Crystal, Symmetry, System, Method, Remark, Result
OH-terminated amorphous SiO2 (4.1 OH nm⁻²), -, "bis(2,4-dimethylpentadienyl)ruthenium adsorbed on a full inhibitor layer of acetic acid (bound by AcOH + OH* → C2H3O2* + H2O; 3.4 per nm²), less one molecule per cell,, cell footprint 1.45 nm²", optB88-vdW//r2SCAN+rVV10, not checked against measurements; one patch of a glass that a learned potential made; the slab has a lower form, "adsorption energy of the intact molecule, negative when bound -1.06 eV"
SiO2 on polar-face GaN, -, Si atom (bonded to 4 O at 1.58 to 1.78 Å; 2.7 Å from the defect's centre; 2.5 Å into the amorphous SiO2 from the interface at the Ga face (0001) of GaN) at a Ga dangling bond (backed by three N) with added H (charge +2; 1.1 Å into the amorphous SiO2 from the interface at the Ga face (0001) of GaN) in a stack, r2SCAN ΔSCF on HSE06 geometries, atoms' shifts narrowly missed their lab check; one small model of the interface; the passivant doesn't stay bonded at the defect; a bond of the stack has broken; the defect has rebonded away from its first site; the frozen core made Si's shifts 12% too large in test molecules, "Si 2p BE shift (reference: mean peak position inside the amorphous SiO2, defect absent) 1.29 eV"
gaseous SbBr3, -, name: antimony tribromide, B2GP-PLYP-D3(BJ)//ωB97X-D3(BJ), not checked against measurements, IP_vert 9.86 eV; adiabatic ionization energy 9.67 eV; EA_v 0.61 eV; AEA 2.00 eV; vertical detachment energy of the anion 3.57 eV
(01-12) GaF3 at the fivefold site, -, "reaction Ga* + 3 F* + 2 pyridine(g) → Ga vacancy + GaF3(py)2(g) (py = pyridine) at a top Ga atom (originally bonded to 5 F), simulation cell with a 2.01 nm² cross-section parallel to the surface", RPBE//r2SCAN+rVV10, not checked against measurements, energy change of the overall reaction per etched atom 0.55 eV
clean p(2×2)-reconstructed Si0.5Ge0.5(100) surface with asymmetric dimers, -, "surface Si atom (bonded to 2 Si and Ge, and to I of the adsorbate; 0.6 Å below the adsorbate-free surface's top heavy atom) beside reacted SiH2I2 (split into H2ISi (on Ge and Si) and I (on Si)), θ = 0.82 nm⁻²", r2SCAN ΔSCF on r2SCAN+rVV10 geometries, "its lab check passed, but had no case like this; one random arrangement of the alloy; other products may be lower", "Si 2p3/2 BE (vs. E_vac of the adsorbate-free surface, one-point calibration to experiment) 104.86 eV; E_B(Si 2p3/2) − E_B(substrate Si 2p3/2) 0.65 eV; Si 2p3/2 initial-state shift vs. the substrate line 0.53 eV; final-state (screening) contribution to the Si 2p3/2 binding energy shift from the substrate line 0.12 eV"
gaseous CI3, -, name: triiodomethyl radical, ωB97M-V//ωB97X-D3(BJ), -, I-centred 5p character of the orbital holding the additional electron in the structurally relaxed anion 44 %; C-centred 2p character of the orbital holding the additional electron in the structurally relaxed anion 35 %; C-centred 2s character of the orbital holding the additional electron in the structurally relaxed anion 18 %; RMS radius of the excess-electron orbital in the relaxed anion 2.2 angstrom
isolated slab with 6 metal-atom layers built from bulk ferroelectric Pca21 Hf0.5Zr0.5O2 in the (100) orientation, -, "polarization along c, alternating Hf/Zr cation planes, biaxially strained by +3%, bare surfaces", one-shot HSE06 on r2SCAN+rVV10 orbitals and geometries, this method missed its lab check; it may have no barrier to the lower form; only metastable; the k-mesh can miss a band edge, "ionisation energy I from bulk E_v at the surface with positive bound charge 8.89 eV; IP (bulk VBM, P⁻ surface) 8.40 eV"
OH-terminated amorphous HfO2 (6.7 OH nm⁻²), -, "MoO2Cl2 adsorbed on a full inhibitor layer of acetylacetone (enol) (bound by Hacac + OH* → C5H7O2* + H2O; 3.3 per nm²), less one molecule per cell,, cell footprint 1.19 nm²", ωB97M-V//r2SCAN+rVV10, not checked against measurements; includes a rearrangement of the surface; one patch of a glass that a learned potential made, "adsorption energy of the intact molecule, negative when bound -1.33 eV"
tetragonal P42/nmc Hf0.5Zr0.5O2 with Er substituting 6.25% of the cation sites and charge-compensating vacancies on 1.56% of the O sites, -, "film constrained in plane to the (001) net of the polar phase, biaxially strained by +2%, own lowest-energy orientation, alloy modeled by one Hf15Zr15Er2O63 SQS", HSE06 on r2SCAN+rVV10 geometries, "not checked against measurements; the tetragonal cell is distorted, and is tetragonal only on average; 4f levels left out", calculated E_g (counting any defect levels) 5.6 eV
the reaction BH2Br* → BH2* + Br* on Mo(321), -, -, r2SCAN+rVV10//rev-vdW-DF2, not checked against measurements, reaction energy for separately adsorbed reactants and products -1.68 eV
β-silicon nitride, P63/m, "gold in an interstitial position (Au_i), net magnetization 1 μB (q = -2), 0 μB (q = -3)", HISS, one charge is never the lowest (negative U); such values missed their lab check, "lattice relaxation energy in charge state -2, starting from the relaxed structure of charge state -3 1.10 eV; HR factor, q = -2, starting at the q = -3 geometry 17; effective vibrational quantum ħΩ at charge -2 along the generalized coordinate Q between charge states -2 and -3 59 meV; lattice relaxation energy in charge state -3, starting from the relaxed structure of charge state -2 1.20 eV; HR factor, q = -3, starting at the q = -2 geometry 16; effective vibrational quantum ħΩ at charge -3 along the generalized coordinate Q between charge states -2 and -3 70 meV"
orthorhombic disilicon dinitride oxide, Cmc21, "substitutional zinc on the silicon site (Zn_Si), charge 0, spin 1, about C1 symmetry, nucleus: Zn with 1 O at 1.82 Å and 3 N at 1.92 to 1.99 Å, part of the defect, 1.95 Å from the atom with the most spin", DFT-HSE06, the isotropic part lacks core polarization, a_iso(⁶⁷Zn) -19.4 MHz; axial component (A∥ − A_iso)/2 of the ⁶⁷Zn hyperfine tensor 1.43 MHz
substitutional N on the O site in amorphous In-Ga-O (In:Ga = 1:2), -, averaged over sites, HSE06 (relaxed in HSE06), "a learned potential made the glass; not checked against measurements, and a related check on crystals missed", defect correlation energy U_eff -0.23 eV
Al substituting for Ti at the coincidence interface of C54 TiSi2(001) with Ru(0001), -, "one impurity atom per 0.79 nm², supercell of 1:3 surface unit cells, 29.9° in-plane rotation, 2% and 1.4% strain applied to ruthenium, indexed with a < b < c", RPBE, "the same calculation in r2SCAN missed its lab check; an idealized interface, with no sites tried inside the Ru; the conductor would break within itself first", "Rice-Wang change in work of separation per solute atom, solute on the TiSi2 fracture surface (negative if embrittling) -0.27 eV"
insertion MoO2Cl2(g) + SiH2(g) → MoO2(SiH2Cl)Cl(g), -, -, ωB97X-D3(BJ), "a species has a lower, rearranged form", separation in the product of the molybdenum and chlorine atoms whose bond was cleaved 3.63 angstrom; Mayer bond order (MBO) of the cleaved Mo–Cl bond in the product 0.05; length of the newly formed Mo–Si bond in the product 2.54 angstrom; Mayer bond order between the newly bonded Mo and Si atoms in the product 0.91; length of the newly formed Si–Cl bond in the product 2.06 angstrom; Mayer bond order between the newly bonded Si and Cl atoms in the product 1.13
electron-impact ion-pair formation from gas-phase SiH2BrI giving SiH2I⁺ and Br⁻, -, -, PBE0-D3(BJ)//ωB97X-D3(BJ), not checked against measurements, thermochemical threshold E_th(0 K) 8.27 eV
cleavage of the Si–Si bond in the Si cluster model SiH(SiH3)(OH)-SiH3 by aqueous HF2⁻, -, "3 added explicit waters, c(etchant) = 1 mol/L, along the associative path", DLPNO-CCSD(T)/CBS//B3LYP-D4 plus ωB97M-V/SMD solvation, this method missed its lab check, "relative free energy of the product complex (PC) at 25 °C, with the sum of the isolated reactants set to zero -98.5 kJ/mol"
diamond cubic silicon, -, "palladium on a lattice site (Pd_Si), charge -1, spin 1/2, about C1 symmetry, nucleus: Si with 4 Si at 2.35 to 2.36 Å, 6.0 Å from the atom with the most spin", r2SCAN on HSE06 geometries, not the lowest state that a search found; the ground state is unsure, spin density integrated over the atom's Voronoi cell 0.033 electrons
gas-phase dissociative ionization e⁻ + CH2=CF → CF + CH2⁺ + 2 e⁻, -, parent molecule: 1-fluorovinyl radical, r2SCAN-D4//ωB97X-D3(BJ), not checked against measurements, thermochemical threshold E_th(0 K) 15.96 eV
InGaZnO4 in the amorphous state, -, "Zn atom (bonded to 4 O at 1.95 to 2.04 Å), quenched sample no. 6, free of defects", DFT-r2SCAN, "such values missed their lab check; a learned potential made the glass; the sign means little, as η is near 1", ⁶⁷Zn quadrupole coupling constant (C_Q) -19.7 MHz; asymmetry η_Q of the quadrupole coupling tensor 1
gaseous PbF4, -, name: lead tetrafluoride, binary-encounter-Bethe (BEB) theory on Hartree-Fock orbitals with an ωB97M-V threshold, "not checked against measurements; too low, as an outer core shell is left out", total cross section for ionization by electron impact at 200 eV 6.20 Å²; total cross section for ionization by electron impact at 500 eV 4.13 Å²; total cross section for ionization by electron impact at 1000 eV 2.64 Å²
CF adsorbed on bare Ir(111), -, "coverage 0.98 per nm², intact", rev-vdW-DF2, -, d_min(C_ads-Ir_surf) 2.02 angstrom
gas-phase dissociation HfCp2F2⁻ → HfCpF2⁻ + Cp, -, -, ωB97M-V//ωB97X-D3(BJ), not checked against measurements; more diffuse functions might bind the anion more; the ion is at best metastable; a dipole-bound anion wouldn't show in this basis, ΔE of dissociation at 0 K 3.32 eV
ScAuGe, P63mc, r2SCAN structure, LAK + Boltzmann transport with a constant relaxation time, the same calculation in r2SCAN missed its lab check on Hall coefficients for a constant mean free path; a component's sign depends on the scattering that is assumed, "ordinary low-field Hall coefficient R_H for B ∥ a at 295 K (negative for electrons) 198 ×10⁻¹⁰ m³/C; normal Hall coefficient at 295 K in a weak magnetic field parallel to c (negative for n-type conduction) 294 ×10⁻¹⁰ m³/C; ordinary Hall effect (OHE) coefficient averaged over orientations at 295 K (weak field, negative for electrons) 230 ×10⁻¹⁰ m³/C"